formula & case & theory & remark & stable charge with the Fermi level at the VBM of GaN [e] & stable charge with the Fermi level at the CBM of GaN [e] \\
\hline
an N dangling bond (backed by two Si) with Se in place of the N near the interface of Si3N4 on the polar faces of GaN & 2.5 Å into the amorphous Si3N4 from interface 2, the N face, (000-1), of GaN against Si3N4 & HISS & one site in one model; shallow levels aren't counted & 2 & 0.00 \\